Simulation summary

Q: What does PET-OMat-S (machine-learned potential) give for intermetallic Hf4PdAl in I422, no. 97?
A: The bulk modulus B_0 is 114 GPa.

Q: What does rVV10 give for Ti4PtS5Se5 in P3m1?
A: The bulk modulus B_0 is 40 GPa.

Q: What does DFT-PBEsol give for CoIrGe2 in Pmn21?
A: The bulk modulus B_0 is 170 GPa.

Q: What does DFT-PBEsol give for half-Heusler TiNiGe in F-43m, no. 216?
A: The bulk modulus B_0 is 160 GPa.

Task: estimate the PET-OMAD-S (machine-learned potential) result for LaPdP (lanthanum palladium phosphide) in P-6m2, no. 187.
Answer: bulk modulus B_0 107 GPa

Task: estimate the DFT-PBEsol result for intermetallic WNi2Pd2 in Cm, no. 8.
Answer: bulk modulus B_0 249 GPa

Q: What does DFT-PBEsol give for Ba4AsSe2Cl in P2/m, no. 10?
A: The bulk modulus B_0 is 36 GPa.

Task: estimate the DFT-r2SCAN result for HfSiO4 in I41/amd.
Answer: bulk modulus B_0 244 GPa

Q: What does DFT (LDA) give for LaSH in P-6m2?
A: The bulk modulus B_0 is 92 GPa.

Q: What does DFT-PBEsol give for intermetallic Co7Al2 in P-3m1, no. 164?
A: The bulk modulus B_0 is 207 GPa.

Q: What does PET-MAD-S 1.6+D3(BJ) (machine-learned potential) give for In5N2P3 in R3m, no. 160?
A: The bulk modulus B_0 is 87 GPa.

Task: estimate the MACE-MPA-0 (machine-learned potential) result for ZnCdSn3O8 in Cm.
Answer: bulk modulus B_0 113 GPa